Computed values

formula	case	functional	remark	ETS relative to the gas-phase reactant [eV]
surface reaction Si3H8_ad → SiH3SiH2SiH2_ad + H_ad on Si-terminated MoSi2(112) (tetragonal phase) in the presence of 12.1 coadsorbed O per nm²	in-plane cell area 1.24 nm²	rev-vdW-DF2	this method missed its lab check on clean surfaces' barriers; the layer has a lower arrangement that the search missed; the surface itself rearranges; may include a further rebuilding of the surface; any barrier to entering the layer is left out; the saddle is mainly another motion than the bond's breaking	-0.01
reaction Al(acac)I2* → AlI2* + acac* on Al-terminated θ-CuAl2(001)	acac: acetylacetonate	rev-vdW-DF2	this method missed its lab check; DFT didn't follow the whole path	-1.31
dissociation of adsorbed TiCl4 into TiCl3* and Cl* on Si-terminated C54 TiSi2(111)	-	RPBE//rev-vdW-DF2	the top lies below the separated reactants or products	0.63
SiCl3N(C(CH3)(NCH3))(CH3)* → Me-amd* + SiCl3* on Si-terminated IrSi(011) (b < a < c)	Me-amd: N,N'-dimethylacetamidinate	RPBE//rev-vdW-DF2	only an estimate, as no saddle converged	1.15
dissociation of adsorbed SiH3OC(CH3)(CHC(CH3)(O)) into adsorbed SiH2OC(CH3)(CHC(CH3)(O)) and an adsorbed H atom on the (111) surface of Pt	-	RPBE//rev-vdW-DF2	it probably has a faster way to split; the saddle is mainly another motion than the bond's breaking	0.75
reaction Ir(EtCp)(cod)* → Ir(cod)* + (EtCp)* on Ir(111) precovered with 1.2 (EtCp) per nm²	1.61 nm² cell, cod: 1,5-cyclooctadiene	optB88-vdW//rev-vdW-DF2	the same calculation in rev-vdW-DF2 missed its lab check on clean surfaces' barriers; the barrier may be too high, as the path starts above the reactants' lowest state; any barrier to entering the layer is left out; the saddle is mainly another motion than the bond's breaking	-0.30
*MoCl5 → *MoCl4 + *Cl on NH*-precovered Mo(110), 5.3 NH* nm⁻²	in-plane cell area 1.12 nm²	rev-vdW-DF2	this method missed its lab check on clean surfaces' barriers; the layer rearranges into a higher form than its reference, and a lower one may exist; further bonds break past the saddle	-5.91
reaction Ni(acac)2* → Ni(CH3C(O)CC(CH3)O)(acac)* + H* on Al/Ni-terminated NiAl(110) precovered with 21.9 Ni per nm²	1.64 nm² cell, acac: acetylacetonate	RPBE//rev-vdW-DF2	the surface itself rearranges; may include the slab's own magnetism; the program warned about an electronic state	1.31
reaction CoCp2* → Co(Cp)* + (Cp)* on Al/Co-terminated CoAl(110)	-	optB88-vdW//rev-vdW-DF2	the same calculation in rev-vdW-DF2 missed its lab check; the saddle has no imaginary mode on a rigid slab; DFT didn't follow the whole path	-0.31
BH2F* → BHF* + H* on Ru(0001)	-	rev-vdW-DF2	this method missed its lab check; a reactant or product has no intact minimum	-2.12
elementary step *SiI3N(C(CH3)(NCH(CH3)2))(CH(CH3)2) → *SiI3 + *iPr-amd on the Si termination of NiSi2(111)	iPr-amd: N,N'-diisopropylacetamidinate	r2SCAN+rVV10//rev-vdW-DF2	the same calculation in rev-vdW-DF2 missed its lab check	1.45
AlH2F(ads) → AlHF(ads) + H(ads) on IrAl(110) with mixed Al/Ir termination	-	optB88-vdW//rev-vdW-DF2	the same calculation in rev-vdW-DF2 missed its lab check	-3.19
SiHCl3(ads) → SiHCl2(ads) + Cl(ads) on Si-terminated Mo3Si(110)	-	RPBE//rev-vdW-DF2	DFT didn't follow the whole path	0.29
CH3CH2CH3(ads) → CH3CHCH3(ads) + H(ads) on Al-terminated Al3Ti(110)	-	RPBE//rev-vdW-DF2	-	1.95
splitting of surface-bound N2H4 into 2 surface-bound NH2 fragments on rhodium(111) with a pre-existing chlorine coverage of 6.0 atoms per nm²	in-plane cell area 1.01 nm²	optB88-vdW//rev-vdW-DF2	the same calculation in rev-vdW-DF2 missed its lab check on clean surfaces' barriers; the barrier may be too low, as DFT didn't follow the whole path; any barrier to entering the layer is left out	-1.06
the reaction Si3H8* → SiH3SiHSiH3* + H* on Ni-terminated δ-Ni2Si(100) (axes b < a < c)	-	optB88-vdW//rev-vdW-DF2	the same calculation in rev-vdW-DF2 missed its lab check; the barrier may be too low, as DFT didn't follow the whole path; it probably has a faster way to split	-2.74
splitting of adsorbed SiBr2I2 into adsorbed SiBrI2 and one bromine adatom on the silicon-terminated (210) face of TiSi (axis lengths b < c < a)	-	RPBE//rev-vdW-DF2	an earlier saddle may be higher; it probably has a faster way to split; the saddle is mainly another motion than the bond's breaking	-0.53
surface step Si2H6(ads) → SiH3SiH2(ads) + H(ads) on CsCl-structured RuSi(110) with mixed Ru/Si termination	-	optB88-vdW//rev-vdW-DF2	the same calculation in rev-vdW-DF2 missed its lab check; it probably has a faster way to split	-2.01
SiFI3* → SiI3* + F* step on the Si-terminated PtSi(011) slab (axes b < a < c)	-	rev-vdW-DF2	this method missed its lab check; the path may rise further; only an estimate, as no saddle converged; further bonds break past the saddle	-0.51
the reaction CH3CH2CH2CH3* → CH3CH2CH2CH2* + H* on Al-terminated γ-TiAl(110)	-	RPBE//rev-vdW-DF2	-	1.95
elementary step Co(CO)4* + * → Co(CO)3* + CO* on Co(0001)	-	r2SCAN+rVV10//rev-vdW-DF2	the same calculation in rev-vdW-DF2 missed its lab check; it probably has a faster way to split; further bonds break past the saddle	-3.35
*SiI3N(CH3)2 decomposition to *N(CH3)2 + *SiI3 over the Si-terminated (021) facet of ZrSi2 (lattice constants c < a < b)	-	RPBE//rev-vdW-DF2	the path may rise further; only an estimate, as no saddle converged; the top lies below the separated reactants or products	0.31
CH3CH2CH2CH3(ads) → CH3CH2CH2CH2(ads) + H(ads) on Al3Sc(111) with mixed Al/Sc termination	-	RPBE//rev-vdW-DF2	-	1.76
SiBrCl3(ads) → SiBrCl2(ads) + Cl(ads) on Si-terminated NbSi2(10-12)	-	RPBE//rev-vdW-DF2	-	0.96
reaction Ru(chd)(CO)3* → Ru(cyclo[CH2CHCHCHCHCH])(CO)3* + H* on Al-terminated RuAl(100)	chd: 1,3-cyclohexadiene	RPBE//rev-vdW-DF2	the barrier may be too low, as DFT didn't follow the whole path	0.99
SiF2I2(ads) → SiF2I(ads) + I(ads) on Si-terminated CoSi2(111)	-	RPBE//rev-vdW-DF2	-	0.91
CH3Cl(ads) → CH3(ads) + Cl(ads) on NiSi(010) (Ni/Si termination, b < a < c)	-	RPBE//rev-vdW-DF2	-	0.84
reaction Si(CH3)3(N(C(CH3)(NCH3))(CH3))* → Me-amd* + Si(CH3)3* on Cu(111)	Me-amd: N,N'-dimethylacetamidinate	RPBE//rev-vdW-DF2	-	2.52
decomposition of SiH2Cl2* to SiHCl2* + H* on the Co/Si termination of CoSi(100) in the presence of preadsorbed cobalt (20.5 atoms/nm²)	in-plane cell area 1.17 nm²	RPBE//rev-vdW-DF2	the saddle is mainly another motion than the bond's breaking; further bonds break past the saddle	0.36